r²SCAN predicts that AlCaPt2 (space group Pmmn, orthorhombic) has a Pt-site V_zz of 22.1 ×10²¹ V/m² and an asymmetry parameter η of the Pt EFG tensor of 0.52.

r²SCAN gives Au4In2LaSc (space group R-3m, rhombohedral) a La-site V_zz of 0.07 ×10²¹ V/m², an asymmetry parameter η of the La EFG tensor of 0.00, a La quadrupolar coupling magnitude of 0.341 MHz and a La NQR frequency ν_NQR (highest line) of 0.073 MHz.

r²SCAN gives BaMgHgF6 (space group Imma) a Hg-site V_zz of -10.1 ×10²¹ V/m², an asymmetry parameter η of the Hg EFG tensor of 0.53, a Hg quadrupolar coupling magnitude of 94.9 MHz and a Hg NQR frequency ν_NQR (highest line) of 49.6 MHz.

r²SCAN predicts that Ba5In2 (space group Ibam, orthorhombic) has an In-site V_zz of 2.32 ×10²¹ V/m², an asymmetry parameter η of the In EFG tensor of 0.46, an In quadrupolar coupling magnitude of 43.2 MHz and an In NQR frequency ν_NQR (highest line) of 7.08 MHz.

r²SCAN gives AlAuSc (space group Pnma, orthorhombic) an Au-site V_zz of 15.8 ×10²¹ V/m² and an asymmetry parameter η of the Au EFG tensor of 0.29.

r2SCAN+rVV10 predicts that ordered Hg0.5Zn0.5Se (space group Pna2_1, orthorhombic) has a Hg-site V_zz of 2.13 ×10²¹ V/m², an asymmetry parameter η of the Hg EFG tensor of 0.78, a Hg quadrupolar coupling magnitude of 19.9 MHz and a Hg NQR frequency ν_NQR (highest line) of 10.9 MHz.

r²SCAN gives CuIrTi2 (space group Cmcm, orthorhombic) an Ir-site V_zz of -4.80 ×10²¹ V/m² and an asymmetry parameter η of the Ir EFG tensor of 0.15.

r²SCAN gives GaIr2Zn3 (space group C2/c, monoclinic) an Ir-site V_zz of -35.4 ×10²¹ V/m², an asymmetry parameter η of the Ir EFG tensor of 0.07, an Ir quadrupolar coupling magnitude of 699 MHz and an Ir NQR frequency ν_NQR (highest line) of 350 MHz.

r²SCAN gives IrMg4Y9 (space group P6_3/mmc, hexagonal) an Ir-site V_zz of 40.3 ×10²¹ V/m², an asymmetry parameter η of the Ir EFG tensor of 0.00, an Ir quadrupolar coupling magnitude of 796 MHz and an Ir NQR frequency ν_NQR (highest line) of 398 MHz.

r²SCAN predicts that VRh6Pt (space group P4/mmm) has a Pt-site V_zz of 0.83 ×10²¹ V/m² and an asymmetry parameter η of the Pt EFG tensor of 0.00.

r²SCAN gives Ca8PtZn2 (space group Cm, monoclinic) a Pt-site V_zz of 5.98 ×10²¹ V/m² and an asymmetry parameter η of the Pt EFG tensor of 0.85.

r²SCAN predicts that NdIrSi3 (space group I4mm) has an Ir-site V_zz of -10.1 ×10²¹ V/m², an asymmetry parameter η of the Ir EFG tensor of 0.00, an Ir quadrupolar coupling magnitude of 199 MHz and an Ir NQR frequency ν_NQR (highest line) of 99.7 MHz.